First-principles data

We ran LAK on r²SCAN geometries on a Zn atom (neighbours O at 1.97, 2.09, 2.12, 2.16 and 2.21 Å; nearest metal Zn at 2.82 Å; 2.71 Å from the defect) at an O vacancy holding two H (charge +1; as two H on metals; the missing O was bonded to 2 Ga and 2 Zn; nearest metals Ga at 2.2 Å, Zn at 2.4 Å, Ga at 2.4 Å, Zn at 2.6 Å and Ga at 3.6 Å) in amorphous Ga-Zn-O with Ga:Zn = 2:1 (remark: a learned potential made the glass; the isotropic part lacks core polarization; this form is never the stable one in HSE06) and found that its isotropic part of the ⁶⁷Zn hyperfine interaction is -9.9 MHz, its ⁶⁷Zn hyperfine coupling A$_{xx}$ (smallest-magnitude principal value) is -9.7 MHz, its ⁶⁷Zn hyperfine principal value (intermediate in magnitude) is -10.0 MHz and its largest-magnitude principal value of the ⁶⁷Zn hyperfine tensor is -10.1 MHz.